1. ordered SnSe₀.₈S₀.₂ [R3m, #160]: r2SCAN+rVV10 net moment 0.00 μB/atom
2. BaSr2BiF4 [P4mm], (101) surface: DFT-r2SCAN surface energy 0.43 J/m2
3. As₂S₃ [C2, #5]: r2SCAN+rVV10 density 3.40 g/cm³, energy above competing phases 9 meV/atom, cohesive energy 3.23 eV/atom; vs observed: As2S3 (phase not stated): density 3.43 g/cm³ (printed as specific gravity), cohesive energy 3.32 eV per atom (heats of formation)
4. BiCoO(PO₄) [P2₁/c, #14]: r2SCAN+U lowest optical vibration at Γ 47 cm⁻¹
5. Ca2NiN2 [I4/mmm]: DFT-r2SCAN calculated band gap 0.93 eV
6. Ca-Co-Zn compound CaCo₂Zn₂ [I4/mmm, #139], (211)-oriented surface: DFT-r2SCAN surface energy 0.96 J/m2
7. SrC₃F [P3̄m1, #164]: DFT-r2SCAN density 3.63 g/cm³, energy above competing phases 43 meV/atom, cohesive energy 6.39 eV/atom, states at Fermi level 0.20 per eV per atom
8. Cd₂In₆Sn₂AsP₉ [C2, #5]: DFT-HSE06 calculated least direct gap 1.19 eV